1. Tl2LiGaF6 (Fm-3m): DFT (r2SCAN) calculated band gap 4.69 eV
2. NbSb6O12 (R-3), on the lattice of NbBi6O12: DFT (r2SCAN) electronic density of states near the Fermi level (within about 0.4 eV) 0.325 states/eV per atom
3. Al4Ni3Ag (P-4m2), +1.6% uniaxial strain along [001]: DFT (r2SCAN) a 3.677 Å, c-axis lattice parameter 7.875 Å, volumetric mass density 6.111 g/cm^3, mean nearest-neighbor separation 2.522 Å, minimum distance from Ni to its nearest neighbors 2.503 Å, d_max from Ni to its first coordination shell 2.897 Å
4. TiMnFe4 (F-43m): AM05 (remark: doubtful: it includes the strain energy of another functional's geometry) ΔHf -0.11 eV atom⁻¹
5. C4H7I2NS2 (Cc), at 2.5 GPa: r2SCAN+D3(BJ) (remark: without LO-TO splitting) highest phonon wavenumber at q = 0 (without LO–TO splitting) 3208 cm^-1
6. C24H28N2O4 (C2/c), at 2 GPa: rVV10 hole effective mass (harmonic mean over directions) 2.417 m_0
7. Li2WS4 (I-42m): DFT (LDA) calculated minimum direct band gap 1.844 eV
8. Ba4Zn6TlCdSn8 (I-42m): SOGGA (remark: doubtful: it includes the strain energy of another functional's geometry) ΔHf -0.43 eV atom⁻¹
9. LiMnSb (P4/nmm): DFT (LDA) (remark: not the ground state; doubtful: it includes the strain energy of another functional's geometry) ΔHf 0.09 eV atom⁻¹
10. HfNbF6 (P4/mmm), P4/mmm order with 33% unlike pairs: AM05 electronic density of states near the Fermi level (within about 0.4 eV) 0.648 states/eV per atom, configurational energy (Fm-3m ordering taken as zero) 7.917 meV/atom
11. RhAg6 (I4/mmm): DFT (r2SCAN) net magnetic moment μ 0.11 μB per atom
12. LiH3O2 (C2/m): r2SCAN+D3(BJ) (remark: doubtful) hole effective mass (harmonic mean over directions) 3.185 m_0